LiHfPdGa (F-43m)
functional: hybrid DFT (HSE06)
V/N: 15.4 Å³/atom